First-principles data

compound; space group; case; functional; remark; result
Ta4CN(010); C2/m, no. 12; 4.6 Å film; PBEsol; -; work function 3.70 eV
LaTaGe; -; (100)-oriented film, about 8 Å thick (on the ordered crystal's own axes), with Y for the outermost La; HISS; doubtful: this k-mesh is coarse for a metal; work function 3.91 eV
CaAu6Zn6; C2/m, no. 12; Ga_Zn defect (site 2 of 2), 1 in 12; r2SCAN+D3(BJ)-ATM; doubtful: it includes the strain energy of another functional's geometry; substitution energy 0.18 eV
IrPt7Ni2; Cm, no. 8; -; PBEsol; -; "spin polarisation near the Fermi level -16.03 %; largest spin moment on one atom 0.722 μB; energy of mixing from Ir4Ni and Pt4Ni in the R-3m structure 26.14 meV/atom"
Ca3Sn(10-11); P63/m, no. 176; 12.4 Å film; r²SCAN; -; work function 3.21 eV
HfNiAl5; P4/mmm, no. 123; Zr_Hf defect, 1 in 4; r2SCAN-L; -; density of states within about 0.4 eV of the Fermi level 0.367 states/eV per atom
In2PAs(11-20); P-6m2, no. 187; 7.7 Å film; MS-B86bl; doubtful: it includes the strain energy of another functional's geometry; surface energy 0.28 J/m2
Ni6ZnSn; P-6m2; neutral Zn-on-Ni antisite (site 2 of 2), 24-atom cell; HISS; -; "density of states within about 0.4 eV of the Fermi level 0.231 states/eV per atom; largest spin moment on one atom 0.928 μB"
Si3GeSn2; P3m1, no. 156; neutral V_Si defect (site 6 of 6), 36-atom cell, from the pure elements; r²SCAN; doubtful: a label or description may not fit the structure that was computed; formation energy 1.53 eV
Ta2Ru; P4/mmm, no. 123; -; PET-OMAD-S (machine-learned potential); -; formation energy -0.26 eV/atom
Al4PAs3; I-42m, no. 121; Ge_P defect, 1 in 5; r²SCAN; -; substitution energy 2.51 eV
Y3PdAl3Si2(10-10); P-62m, no. 189; 17.8 Å film; PET-OMat-S (machine-learned potential); -; surface energy 1.17 J/m2
VAu3; I4/mmm; -; r²SCAN; -; "lattice constant a 4.125 Å; lattice constant c 7.937 Å"
Fe4Pt2Pd3(100); C2/m, no. 12; 8.0 Å film; HSE12s; doubtful: it includes the strain energy of another functional's geometry; surface energy 1.66 J/m2
V4W3(101); I4/mmm, no. 139; 9.1 Å film; r²SCAN; -; "mean distance to the nearest neighbour 2.544 Å; distance between the film's outermost nuclei 8.224 Å; shortest distance between two atoms 2.451 Å"
6R-TaSe2; R3m; N substituting for Se (site 3 of 4), 1 in 16; rVV10; -; substitution energy 0.54 eV
magnesium cyanamide (MgCN2); I-42d, no. 122; -; CHGNet 0.3.0 (machine-learned potential); -; volume 14.3 Å³/atom
Sc2InN3(010); C2/c, no. 15; 9.6 Å film; HISS; -; theoretical smallest direct gap 1.927 eV
La2Sc3; R-3m, no. 166; Lu_Sc defect (next to 3 La and 9 Sc), 1 in 21; r²SCAN; -; "lattice constant a 3.484 Å; lattice constant c 41.47 Å; mean distance from the doped site to its 12 nearest neighbours 3.445 Å; change in volume per atom 0.470 %"
PbClBr(110); Pnma, no. 62; 5.9 Å film; SOGGA; doubtful: it includes the strain energy of another functional's geometry; surface energy 0.15 J/m2
FeCo3Ni2; P3m1, no. 156; -; SevenNet-0 (machine-learned potential); -; formation energy 0.06 eV/atom
chromium(II) bromide (CrBr2); P42/mnm, no. 136; (001)-oriented surface, 5.6 Å film; SevenNet-0 (machine-learned potential); -; surface energy 0.39 J/m2
HfZrTiPd2Ni2As4; Pm, no. 6; neutral V_Hf defect, 44-atom cell; HSE06; -; theoretical gap between filled and empty levels 0.000 eV
Cd4Se3Te; Cm, no. 8; -; Stillinger-Weber (force field); -; volume 29.2 Å³/atom